a-InGaZnO4 cooled at a rate of 3 × 10¹² K/s, In atom (bonded to 5 O; 2.33 Å from the defect) at an O vacancy holding two H (charge +2; as one H on metal and a hydroxyl; the missing O was bonded to 3 Ga; nearest metals Ga at 1.6 Å, Ga at 2.1 Å, Ga at 2.7 Å, Ga at 2.9 Å and In at 3.4 Å) by HSE06 on r2SCAN geometries (remark: such values missed their lab check, which had only other elements; a learned potential made the glass; includes a lasting rearrangement of the glass) -> C_Q(¹¹⁵In) 274 MHz
amorphous In-Ga-Zn oxide (In:Ga:Zn = 5:1:3), In atom (bonded to 5 O; to 6 O without the defect; 2.35 Å from the defect) at an O vacancy (charge +2; the missing O was bonded to 2 In and 1 Zn; nearest metals Zn at 2.2 Å, In at 2.3 Å, In at 2.7 Å, Zn at 3.2 Å and In at 3.3 Å) by HSE06 on r2SCAN geometries (remark: such values missed their lab check, which had only other elements; a learned potential made the glass) -> C_Q(¹¹⁵In) 241 MHz
amorphous In-Ga-Zn oxide (In:Ga:Zn = 3:1:1), In atom (bonded to 6 O at 2.12 to 2.28 Å), defect-free, quenched sample 4 by HSE06 on r2SCAN geometries (remark: such values missed their lab check, which had only other elements; a learned potential made the glass) -> C_Q(¹¹⁵In) 163 MHz
indium gallium oxide (amorphous, 3 In per 1 Ga), In atom (bonded to 6 O at 2.13 to 2.23 Å), defect-free, quenched sample 2 by r2SCAN with semicore states (remark: such values missed their lab check, which had only other elements; a learned potential made the glass; the sign means little, as η is near 1) -> C_Q(¹¹⁵In) -85 MHz
indium zinc oxide (amorphous, 5 In per 1 Zn), In atom (bonded to 4 O; 3.40 Å from the defect) at an O vacancy holding two H (charge 0; as two H on metals; the missing O was bonded to 4 In and 1 Zn; nearest metals Zn at 1.7 Å, In at 2.4 Å, In at 2.6 Å, In at 2.7 Å and In at 2.7 Å) by HSE06 on r2SCAN geometries (remark: such values missed their lab check, which had only other elements; a learned potential made the glass) -> C_Q(¹¹⁵In) 337 MHz
amorphous In-Ga-Zn oxide (In:Ga:Zn = 2:1:2), In atom (bonded to 6 O at 2.10 to 2.29 Å), defect-free, quenched sample 4 by r2SCAN with semicore states (remark: such values missed their lab check, which had only other elements; a learned potential made the glass) -> C_Q(¹¹⁵In) -127 MHz
amorphous multicomponent oxide with In, Ga and Zn cations in a mole ratio of 2:1:1, In atom (with a share of the trapped electrons; neighbours O at 2.11, 2.17, 2.20 and 2.21 Å; nearest metal In at 2.86 Å; 3.76 Å from the defect) at an O vacancy holding one H (charge -1; as H on metal; the missing O was bonded to 1 In and 2 Ga; nearest metals Ga at 1.9 Å, In at 2.0 Å, Ga at 2.7 Å, Zn at 3.1 Å and Zn at 3.3 Å) by LAK on r2SCAN geometries (remark: such values missed their lab check, which had only other elements; a learned potential made the glass; it may ionize in a larger cell; metals trap two of the electrons, and in HSE06 such forms are almost never as stable as charge +1; the sign means little, as η is near 1) -> C_Q(¹¹⁵In) 251 MHz, η_Q 0.92
amorphous multicomponent oxide with In, Ga and Zn cations in a mole ratio of 4:2:3, In atom (bonded to 5 O at 2.10 to 2.30 Å), defect-free, quenched sample 6 by HSE06 on r2SCAN geometries (remark: such values missed their lab check, which had only other elements; a learned potential made the glass) -> C_Q(¹¹⁵In) 226 MHz
indium zinc oxide (amorphous, 1 In per 3 Zn), In atom (with a share of the trapped electrons; neighbours O at 2.11, 2.18, 2.21 and 2.28 Å; nearest metal In at 3.02 Å; 1.96 Å from the defect) at an O vacancy (charge 0; the missing O was bonded to 3 In and 1 Zn; nearest metals In at 2.0 Å, In at 2.0 Å, In at 2.7 Å, Zn at 2.7 Å and Zn at 2.9 Å) by HSE06 on r2SCAN geometries (remark: such values missed their lab check, which had only other elements; a learned potential made the glass; it may ionize in a larger cell) -> C_Q(¹¹⁵In) 232 MHz, η_Q 0.46
amorphous In-Ga-Zn oxide (In:Ga:Zn = 10:1:1), In atom (bonded to 6 O at 2.04 to 2.40 Å), defect-free, quenched sample 4 by r2SCAN with semicore states (remark: such values missed their lab check, which had only other elements; a learned potential made the glass; the sign means little, as η is near 1) -> C_Q(¹¹⁵In) -175 MHz
amorphous multicomponent oxide with In, Ga and Zn cations in a mole ratio of 3:1:2, In atom (bonded to 5 O; 3.38 Å from the defect) at an O vacancy holding one H (charge +1; as H on metal; the missing O was bonded to 2 In, 1 Ga and 1 Zn; nearest metals Zn at 2.0 Å, In at 2.1 Å, Ga at 2.3 Å, In at 2.5 Å and Zn at 3.2 Å) by HSE06 on r2SCAN geometries (remark: such values missed their lab check, which had only other elements; a learned potential made the glass) -> C_Q(¹¹⁵In) 120 MHz
In2O3 in the amorphous state, In atom (bonded to 6 O; 3.37 Å from the defect) at interstitial H (charge +1; as a hydroxyl; nearest metals In at 2.7 Å, In at 2.7 Å, In at 2.7 Å, In at 2.8 Å and In at 2.9 Å) by LAK on r2SCAN geometries (remark: such values missed their lab check, which had only other elements; a learned potential made the glass) -> C_Q(¹¹⁵In) -277 MHz
amorphous multicomponent oxide with In, Ga and Zn cations in a mole ratio of 1:2:1, In atom (bonded to 6 O; 3.02 Å from the defect) at interstitial H (charge -1; as a hydroxyl; nearest metals Ga at 2.4 Å, In at 2.5 Å, Ga at 2.8 Å, Ga at 2.9 Å and In at 3.0 Å) by LAK on r2SCAN geometries (remark: such values missed their lab check, which had only other elements; a learned potential made the glass; it may ionize in a larger cell; metals trap two of the electrons, and in HSE06 such forms are almost never as stable as charge +1; includes a lasting rearrangement of the glass) -> C_Q(¹¹⁵In) 224 MHz
amorphous multicomponent oxide with In, Ga and Zn cations in a mole ratio of 4:1:1, In atom (neighbours O at 2.07, 2.07, 2.13, 2.16 and 2.42 Å; nearest metal In at 3.31 Å; 2.84 Å from the defect) at interstitial H (charge +1; as a hydroxyl; nearest metals In at 2.7 Å, In at 2.7 Å, In at 2.8 Å, In at 3.0 Å and In at 3.1 Å) by HSE06 on r2SCAN geometries (remark: such values missed their lab check, which had only other elements; a learned potential made the glass; the structure isn't a minimum in HSE06; includes a lasting rearrangement of the glass) -> C_Q(¹¹⁵In) 215 MHz, η_Q 0.84
amorphous multicomponent oxide with In, Ga and Zn cations in a mole ratio of 5:1:6, In atom (bonded to 5 O at 2.07 to 2.18 Å), defect-free, quenched sample 4 by LAK on r2SCAN geometries (remark: such values missed their lab check, which had only other elements; a learned potential made the glass) -> C_Q(¹¹⁵In) 226 MHz
indium zinc oxide (amorphous, 1 In per 1 Zn), In atom (bonded to 6 O; 3.81 Å from the defect) at interstitial H (charge -1; as H on metal; nearest metals Zn at 1.7 Å, Zn at 1.8 Å, In at 2.8 Å, Zn at 2.9 Å and Zn at 3.1 Å) by LAK on r2SCAN geometries (remark: such values missed their lab check, which had only other elements; a learned potential made the glass; usually not the lowest form at this charge) -> C_Q(¹¹⁵In) 99 MHz
amorphous In-Ga-Zn oxide (In:Ga:Zn = 1:1:2), In atom (bonded to 4 O at 2.05 to 2.11 Å), defect-free, quenched sample 3 by LAK on r2SCAN geometries (remark: such values missed their lab check, which had only other elements; a learned potential made the glass) -> C_Q(¹¹⁵In) -148 MHz
indium zinc oxide (amorphous, 2 In per 1 Zn), In atom (bonded to 5 O; 3.27 Å from the defect) at interstitial H (charge +1; as a hydroxyl; nearest metals In at 2.4 Å, In at 2.7 Å, In at 2.8 Å, In at 2.9 Å and In at 3.3 Å) by LAK on r2SCAN geometries (remark: such values missed their lab check, which had only other elements; a learned potential made the glass) -> C_Q(¹¹⁵In) -95 MHz
amorphous In-Ga-Zn oxide (In:Ga:Zn = 3:2:1), In atom (bonded to 4 O; to 5 O without the defect; 2.98 Å from the defect) at an O vacancy (charge 0; the missing O was bonded to 2 In, 1 Ga and 1 Zn; nearest metals Zn at 1.7 Å, Ga at 1.7 Å, In at 2.6 Å, In at 3.0 Å and In at 3.7 Å) by HSE06 on r2SCAN geometries (remark: such values missed their lab check, which had only other elements; a learned potential made the glass) -> C_Q(¹¹⁵In) -237 MHz
indium zinc oxide (amorphous, 1 In per 2 Zn), In atom (bonded to 5 O; 3.73 Å from the defect) at an O vacancy (charge +2; the missing O was bonded to 1 In and 3 Zn; nearest metals Zn at 2.0 Å, Zn at 2.2 Å, In at 2.4 Å, Zn at 2.7 Å and Zn at 3.3 Å) by LAK on r2SCAN geometries (remark: such values missed their lab check, which had only other elements; a learned potential made the glass; includes a lasting rearrangement of the glass) -> C_Q(¹¹⁵In) -216 MHz
indium gallium oxide (amorphous, 2 In per 1 Ga), In atom (bonded to 5 O; to 6 O without the defect; 2.63 Å from the defect) at an O vacancy (charge +2; the missing O was bonded to 2 In and 2 Ga; nearest metals Ga at 2.2 Å, In at 2.6 Å, In at 2.7 Å, Ga at 2.7 Å and Ga at 3.4 Å) by r2SCAN meta-GGA (remark: such values missed their lab check, which had only other elements; a learned potential made the glass) -> C_Q(¹¹⁵In) 211 MHz, η_Q 0.50
amorphous multicomponent oxide with In, Ga and Zn cations in a mole ratio of 2:2:1, In atom (bonded to 6 O; 2.60 Å from the defect) at interstitial H (charge +1; as a hydroxyl; nearest metals In at 2.6 Å, Ga at 2.6 Å, In at 2.7 Å, Ga at 2.7 Å and Ga at 3.0 Å) by LAK on r2SCAN geometries (remark: such values missed their lab check, which had only other elements; a learned potential made the glass) -> C_Q(¹¹⁵In) 333 MHz
amorphous multicomponent oxide with In, Ga and Zn cations in a mole ratio of 1:3:6, In atom (bonded to 5 O; to 6 O without the defect; 2.63 Å from the defect) at an O vacancy holding one H (charge +1; as H on metal; the missing O was bonded to 1 In, 2 Ga and 1 Zn; nearest metals Ga at 1.8 Å, Zn at 1.9 Å, In at 2.6 Å, Ga at 2.9 Å and Ga at 3.3 Å) by r2SCAN meta-GGA (remark: such values missed their lab check, which had only other elements; a learned potential made the glass; includes a lasting rearrangement of the glass) -> C_Q(¹¹⁵In) 324 MHz, η_Q 0.52